Calculated properties

crystal	space group	system	method	remark	result
CH adsorbed on the Rh(211) surface	-	-	r²SCAN+rVV10//rev-vdW-DF2	the same calculation in rev-vdW-DF2 missed its lab check; the slab's lower magnetic state isn't used	ΔE_form (ref. CH₄(g) and H₂(g)) 0.50 eV
Al(CH₂CHCH₂)I* → AlI* + CH₂CHCH₂* on Al/Rh-terminated RhAl(110)	-	-	RPBE//rev-vdW-DF2	-	ETS − EIS, with the adsorbed reactant as initial state 0.19 eV
p(2×2) asymmetric-dimer reconstruction of clean Si(100)	-	O atom (bonded to C, and to Si of the surface) of intact adsorbed acetone, surface coverage 0.85 nm⁻²	PBEsol ΔSCF on r²SCAN+rVV10 geometries	not checked against measurements	core-level O 1s binding-energy shift (relative to O bonded to C in gaseous acetone) -1.86 eV
interstitial H near the interface of SiO2 on Si0.75Ge0.25(110) strained to Si	-	5.2 Å into the amorphous SiO2 from interface 2, bonded to 1 O at charge +1, bonded to 1 Si at charge -1	HSE06 hybrid DFT	one site in one model; a metastable level; its depth differs with its charge; this method missed its lab check; includes rebonding	ΔQ (0/-1) 6.9 amu^½ Å
a 6-atom Rh cluster on α-cristobalite SiO2(101) with 4.9 single silanols per nm²	-	lowest form found, unreacted with the surface	HSE06+D3(BJ)//r²SCAN+rVV10	the same calculation in r2SCAN+rVV10 missed its lab check; may include a change of the surface itself; rests on an intact structure that is metastable against reacting with the surface	energy to split into supported clusters of 4 and 2 atoms 3.62 eV
Ba-doped SrTiO₃ perovskite (1 Ba replacing Sr per 4 f.u.)	-	(001) film at 0% biaxial strain, space group Pm, pseudocubic axes a ≤ b, single domain at 0 K and fixed strain	r²SCAN+rVV10 with PBEsol's Born charges and ε∞	this method missed its lab check; for one orientation of the dopants; seems to include a switch that may be irreversible; the cell is polar, so this may be a frozen ferroelectric's response; omits the quantum motion that keeps real SrTiO3 non-polar	through-thickness large-signal dielectric constant κ for a ±1 MV/cm field swing 253; through-thickness polarization induced by a 1 MV/cm field (polarity with the weaker response) 10.14 μC/cm2; out-of-plane energy storage density at 1 MV/cm (stiffer polarity) 4.12 J/cm³
thermal ALD of NiSi2 on Si-terminated NiSi2(111) from Ni(tmeda)Cl2, then SiCl4, then H2	-	doses: 10 Pa for 2 s then 100 Pa for 10 s then 100 Pa for 10 s, with 5 s purges, tmeda: tetramethylethylenediamine	a mean-field microkinetic model on RPBE//rev-vdW-DF2 (worse than guessing on published processes)	this model missed its lab check; growth from the precursor alone may be false; the model has no sink for the precursor's carbon, so any that stays limits growth; some by-products' volatility is assumed; the precursor may be bound too weakly, as this method favours another spin; saturation is unsure, as dense layers rebuild the surface; no growth of NiSi2; that may be false, as this functional puts deposition too far uphill; not yet steady	net areal density of Ni atoms added per cycle at 200 °C -0.017 atoms/nm²; net areal density of Si atoms added per cycle at 200 °C -0.020 atoms/nm²; net areal density of Ni atoms added per cycle at 300 °C 0.00 atoms/nm²; net areal density of Si atoms added per cycle at 300 °C 0.00 atoms/nm²
the reaction SiH3SiH2SiH2* → SiH2SiH2* + SiH3* on Si-terminated Mo3Si(110)	-	-	harmonic transition-state theory on RPBE//rev-vdW-DF2	an adsorbate has partly split	log10 k_fwd (s⁻¹) at 200 °C 9.6; log10 k_fwd (s⁻¹) at 300 °C 10.2; log10 k_fwd (s⁻¹) at 400 °C 10.5
Ca/Hf co-substituted wurtzite AlN with cation-site fractions of 25% Ca and 25% Hf	-	zero stress, one Al₂₄Ca₁₂Hf₁₂N₄₈ special quasirandom structure (SQS)	r²SCAN+rVV10	not checked against measurements	a 3.415 angstrom; c-axis lattice constant 5.144 angstrom
gaseous TeI3	-	name: tellurium triiodide	ωB97M-V without VV10//ωB97X-D3(BJ)	not checked against measurements	average static electronic dipole polarizability 25.6 Å³
the gas-phase dissociative electron attachment e⁻ + SiMe(OH)3 → SiMe(OH)2⁻ + OH	-	-	PBE0-D3(BJ)//ωB97X-D3(BJ)	not checked against measurements	thermochemical onset at 0 K 4.65 eV
NH₃(ads) on Mo(110) precovered with cyclopentadienyl (Cp) groups at 2.3 per nm²	-	surface cell area 1.75 nm²	optB88-vdW//rev-vdW-DF2	the same calculation in rev-vdW-DF2 missed its lab check on clean surfaces	E_ads (negative if bound) -0.89 eV
exchange reaction MoOCl₄(g) + Zn(C₂H₅)₂(g) → MoO(C₂H₅)Cl₃(g) + Zn(C₂H₅)Cl(g)	-	-	ωB97X-D3(BJ)	-	length of the new molybdenum–carbon bond in the first reaction product 2.16 angstrom; MBO(Mo–C) for the new bond in the first product 1.00; Hirshfeld charge q(Mo) in the first product 0.80 e; Zn–Cl internuclear separation for the new bond in the second-listed product 2.11 angstrom; Zn–Cl Mayer bond order in the second product (new bond) 1.02; Zn Hirshfeld charge (product 2) 0.50 e
orthorhombic MoN	Pnma, No. 62	W in an interstitial position (Wᵢ)	RPBE on r²SCAN geometries	not checked against measurements; the perfect host can distort, which makes this less sure; it pushes an atom of Mo off its site	solution energy of W relative to bulk W 8.21 eV
cubic In₂O₃	-	Si-Si pair (SiIn–SiIn), charge +2, on the In site with 6 O at 2.13 to 2.23 Å, atom: Si with 4 O at 1.66 to 1.69 Å, part of the defect	r²SCAN ΔSCF	such values missed their lab check; the frozen core may make Si's shifts 10 to 20% too large	Si 2p core-level binding energy shift relative to substitutional Si on the In site in charge state +1 -0.26 eV; Si 2p initial-state CLS vs. Si_In (q = +1) -0.58 eV; final-state contribution to the Si 2p core-level shift relative to Si on the In site in charge state +1 0.32 eV
Al in place of Hf paired with a vacancy of O at the head-to-tail 90° domain wall on (011) in polar orthorhombic (Pca21) Hf0.5Zr0.5O2	-	a twin that exchanges b and c, by the operation (a,c,b), cations ordered in planes that alternate along a, charge +1, defect at (0, 0, 0) and (0.25, -0.25, -0.25) of the non-polar parent's cell, 3-fold O site, one defect per 75 Å² of wall	LDA on r²SCAN+rVV10 geometries	not checked against measurements; the periodic cell distorts the wall's potential step; uncorrected for its images' field, which can attract the wall	absolute difference in defect energy between the two domains 0.000 eV
amorphous In-Ga-Zn oxide (In:Ga:Zn = 4:2:3)	-	O atom (bonded to 1 In, 1 Ga and 1 Zn at 1.83 to 2.10 Å), defect-free, quenched sample 4	r2SCAN meta-GGA	such values missed their lab check; a learned potential made the glass	oxygen-17 quadrupolar coupling C_Q 4.73 MHz; electric-field-gradient (EFG) asymmetry η 0.19
reaction Ir(CH2CHCHCH2)Cp(g) + 47/2 O3(g) → Ir(s) + 9 CO2(g) + 47/2 O2(g) + 11/2 H2O(g)	-	-	RPBE//rev-vdW-DF2	this method missed its lab check, putting depositions too far uphill	reaction energy without zero-point or thermal corrections -84.31 eV; reaction free energy at 200 °C with each gas at 1 bar -93.16 eV; reaction free energy at 300 °C with each gas at 1 bar -95.11 eV; reaction free energy at 400 °C with each gas at 1 bar -97.00 eV
an isolated pair of neutral Li and Cu atoms	-	lowest electronic state found, relative to the separate atoms	scalar-relativistic CCSD(T)	not checked against measurements	interatomic potential energy U(r) at r = 0.07 Å 10675.5 eV; interatomic potential energy U(r) at r = 0.1 Å 6258.3 eV; interatomic potential energy U(r) at r = 0.125 Å 4374.7 eV; interatomic potential energy U(r) at r = 0.15 Å 3198.8 eV; interatomic potential energy U(r) at r = 0.2 Å 1840.6 eV; interatomic potential energy U(r) at r = 0.25 Å 1127.5 eV
a 3-atom W cluster on β-Si3N4(10-10) with 4.5 NH2 and 4.5 NH per nm²	-	lowest flat-lying form	r²SCAN+rVV10	the flat form isn't level	smallest W-W separation within the cluster 2.31 angstrom; shortest bond length to surface N 2.25 angstrom; Bader net charge on the supported cluster (positive = electron-deficient) 0.16 e; ms of the cluster (Hirshfeld, net) 1.6 μ_B; cluster–substrate binding energy excluding the relaxation of the detached cluster (positive = bound) 2.94 eV
CHCHC adsorbed on the Pt(111) surface	-	-	rev-vdW-DF2	-	minimum adsorbate–surface C–Pt distance 1.96 angstrom; d(C–C) in the adsorbate 1.43 angstrom; length of the longest C-H bond within the adsorbed species 1.10 angstrom
clean (001) surface of C54-type TiSi₂	-	reaction Mo(CO)6 → Mo(CO)5* + CO* (with further changes of bonds), 1.57 nm² periodic slab, gas held at 10 Pa	transition-state theory on r²SCAN+rVV10	this method missed its lab check on sticking probabilities; includes a rearrangement of the surface; other bonds change too; the adsorbed molecule has a nearly broken bond; the slab has a lower form	Arrhenius activation energy Ea with the adsorbed state as initial state, T = 250 °C 0.45 eV; log₁₀ of the Arrhenius prefactor for the surface reaction starting from the adsorbed state, in s⁻¹, at 250 °C 13.3; log10 of the rate constant from the adsorbed state in s⁻¹ at 250 °C 9.0; log10 of the site-normalized forward reaction rate in s⁻¹ at 250 °C, treating the reaction as irreversible 4.2
aq. reaction producing CH₃CH₂OH + SiF(OH)₃ from Si(OH)₃(OCH₂CH₃) + HF	-	in pure water, 1 M undissociated molecules, continuum solvation only	LC-ωPBE-D3(BJ)/SMD//B3LYP-D4	checked against only a few measurements; the continuum hydrates HF too weakly	Gibbs free energy of reaction at 25 °C -41.9 kJ/mol
gas-phase reaction Ge(acac)2 → Ge(acac) + acac	-	acac: acetylacetonato	PBE0-D3(BJ)	-	minimum Ge-O distance to the leaving ligand in the reactant 1.951 angstrom; d_max(Ge-O) to the leaving ligand in the reactant 2.171 angstrom; sum of Wiberg-Mayer bond orders to the leaving ligand 0.91; Σq_Bader over the atoms of the leaving ligand, reactant state -0.70 e; De to unrelaxed fragments 414 kJ/mol